Computed values

(1 0 0) YHfSb surface in P4/nmm, No. 129, slab thickness = 8.5 Å by PBEsol -> calculated bandgap energy 0.00 eV